DFT results

[r²SCAN] nickel-containing Σ = 7 (321)[-111] symmetrical tilt boundary in face-centred cubic Cu, with 1.05 solute atoms per square nanometre (remark: this method missed its lab check; the solute's site lies off the boundary plane): segregation energy from its most stable site in bulk Cu (negative if bound) (most stable site) = 0.01 eV